We ran TM on Ta3AgAu (space group Cm) (remark: doubtful: it includes the strain energy of another functional's geometry) and found that its ΔE vs. I4mm order is -0.890 meV/atom.
We ran r²SCAN on Mg3WO6 (space group R3) and found that its calculated minimum direct band gap is 3.877 eV.
When Sr4P2ClI (space group R-3m, rhombohedral) (at the lattice parameters of Ca4P2ClI) is calculated with r²SCAN, the mean nearest-neighbour (NN) spacing is 2.962 Å and the first-shell ⟨d⟩ at the Sr site is 2.938 Å.
When TaCo6Ti5 (space group Cmmm) (at 20 GPa) is calculated with DFT-LDA, the total magnetic moment per atom is 0.0 μ_B/atom.
We ran DFT-LDA on SbP5 (space group Cm, monoclinic) ((001) in-plane biaxial strain of -4.5%) and found that its electronic DOS in a window of about ±0.2 eV centered on the Fermi energy is 0.230 states/eV per atom.
When Ba4Sb2S (space group I4/mmm, tetragonal) is calculated with PET-MAD-S 1.6 (machine-learned potential), the formation energy is -1.5 eV/atom.
We ran r²SCAN+rVV10 on NaCrHfTe4 (space group Cm, monoclinic) (ferromagnetic (110) planes stacked antiferromagnetically) (remark: doubtful: it includes the strain energy of another functional's geometry) and found that its total energy with respect to the ferromagnetically initialized calculation is 24.54 meV per Cr atom.
We ran MACE-MPA-0 (machine-learned potential) on Co3Cu5 (space group P4/mmm, tetragonal) and found that its C44 is 98.17 GPa, its Poisson's ratio from the Hill-averaged bulk and shear moduli is 0.320, its polycrystalline P-wave velocity is 5.099 km s⁻¹, its polycrystalline shear wave velocity is 2.621 km s⁻¹ and its Debye temperature Θ_D from the average sound velocity is 386.5 K.
We ran SG4 on C3H9ClSi (space group P21/m) (+3% biaxial strain in the (100) plane) (remark: doubtful) and found that its hole effective mass (harmonic mean over directions) is 2.511 m_0.
We ran DFT-LDA on RbMgAuTe2 (space group Cmme, orthorhombic) and found that its formation energy is -0.7 eV/atom.
We ran r²SCAN+rVV10 on Mo2O2ICl7 (space group P1, triclinic) (at a pressure of 0.5 GPa) and found that its maximum first-shell Cl–neighbour separation r_max is 2.308 Å and its volume change is -3.087 %.
When Fe13Ge3 (space group Pm-3m, cubic) (uniaxial [110] strain of -1.5%) is calculated with CHGNet 0.3.0 (machine-learned potential), the strain energy per atom is -0.927 meV/atom and the uniaxial stress σ (positive in tension) is 0.524 GPa.
We ran GGA-PBEsol on Fe2PtNi9 (space group P4/mmm, tetragonal) and found that its crystal density is 10.55 g/cm^3, its mean nearest-neighbour (NN) spacing is 2.455 Å, its cell parameter a is 3.531 Å, its c-axis length is 10.54 Å and its avg. NN distance at the Pt site (12 neighbors) is 2.541 Å.
We ran GGA-PBEsol on Cs2Rb2KCuSb2 (space group R-3m, rhombohedral) ((10-10) in-plane biaxial strain of +1%) (remark: doubtful) and found that its hole effective mass (harmonic mean over directions) is 1.366 m_0.
When SrMnHgGa2 (space group P4/mmm, tetragonal) is calculated with r²SCAN, the electronic DOS in a window of about ±0.2 eV centered on the Fermi energy is 0.405 states/eV per atom, the spin polarisation of the electronic states near the Fermi level is 3.61 % and the largest local spin magnetic moment μ_spin is 2.431 Bohr magnetons.
We ran PBEsol+D3(BJ) on Ba2SeTe (space group P4/nmm, tetragonal) and found that its V/N is 42 A^3/atom.
We ran GGA-PBEsol on YPdCd (space group P-62m) and found that its V/N is 21 A^3/atom.
When Pd2AgCu2In (space group P3m1, trigonal) is calculated with GGA-PBEsol, the V/N is 15 A^3/atom.
We ran TPSS on Ni3S (space group C2/m) and found that its electronic DOS in a window of about ±0.2 eV centered on the Fermi energy is 0.961 states/eV per atom.
When PtPd3 (space group Cmmm, orthorhombic) is calculated with GGA-PBEsol, the B_0 is 227 GPa.
We ran HSEsol on Mo2Ru7Co (space group P3m1) and found that its calculated VBM–CBM gap is 0.0 eV.
We ran r²SCAN on SrYZn2Ga2 (space group P-3m1, trigonal) and found that its V/N is 22 A^3/atom.
When CS2 (space group Cmce) (at 1 GPa) is calculated with DFT-LDA, the average electron effective mass is 0.50 m_0.
We ran PET-OMat-S (machine-learned potential) on CrCo8 (space group I4/mmm, tetragonal) and found that its C44 is 151.2 GPa, its Poisson's ratio from the Hill-averaged bulk and shear moduli is 0.223, its polycrystalline P-wave velocity is 5.800 km s⁻¹, its polycrystalline shear wave velocity is 3.462 km s⁻¹ and its Debye temperature Θ_D from the average sound velocity is 514.7 K.